Calculated properties

According to transition-state theory on HSE06-D3(BJ)//r²SCAN+rVV10 with a ωB97M-V cluster correction, the reaction Cl* + H* → HCl(g) (recombinative desorption) at the two atoms of one dimer (Ge-Cl and Ge-H) on otherwise H-covered Si(001)-2×1, with its top three layers of Ge (2.36 nm² surface cell) (remark: r2SCAN+rVV10 missed its lab check on barriers; the products lie above the transition state) has a log10(k/s⁻¹) at 400 °C of -1.4, a log10(k/s⁻¹) at 600 °C of 1.9, a log10(k/s⁻¹) at 800 °C of 4.0 and a log10(k/s⁻¹) at 1000 °C of 5.5.
According to transition-state theory on HSE06-D3(BJ)//r²SCAN+rVV10, the reaction H* + H* → H2(g) (recombinative desorption) with one atom from each of two neighbouring top atoms that aren't dimerised (SiH-H and SiH-H) on H-covered Si(001)-2×1, strained by −3.0% in its plane (2.22 nm² cell) (remark: r2SCAN+rVV10 missed its lab check on barriers; a lower path may exist) has a log10(k/s⁻¹) at 400 °C of -5.6, a log10(k/s⁻¹) at 600 °C of -1.2, a log10(k/s⁻¹) at 800 °C of 1.6 and a log10(k/s⁻¹) at 1000 °C of 3.5.
According to transition-state theory on rev-vdW-DF2//r²SCAN+rVV10, the etch step (*O)3Si(OH) + HF(g) + HF(g) → (*O)3SiF + HF(g) + H2O(g) (HF replacing OH, with a second HF as the proton's relay) on amorphous SiO2 surface bearing 1.4 free OH groups per square nanometer (initial d(Si-O) = 1.62, 1.63, 1.65, 1.66 Å at the reacting Si, 1.62 Å bond broken, cell area 1.45 nm²) (remark: r2SCAN+rVV10 missed its lab check on barriers; a higher saddle may lie on the way; one patch of a glass that a learned potential made; one site of one small amorphous model; the surface is metastable, as it has a lower form) has a log10 of the rate constant in s⁻¹ for reaction from the adsorbed state at 25 °C of -4.8, a log10 of the rate constant in s⁻¹ for reaction from the adsorbed state at 250 °C of 3.2 and a log10 of the rate constant in s⁻¹ for reaction from the adsorbed state at 600 °C of 7.6.
According to transition-state theory on RPBE//r²SCAN+rVV10, the reaction H* + H* → H2(g) (recombinative desorption) at the two atoms of one dimer (Ge-H and Ge-H) on biaxially strained H-covered Ge(001)-(2×1), ε = −1.5% (2.48 nm² surface cell) (remark: r2SCAN+rVV10 missed its lab check on barriers) has a log10(k/s⁻¹) at 300 °C of -2.6, a log10(k/s⁻¹) at 400 °C of -0.2 and a log10(k/s⁻¹) at 500 °C of 1.7.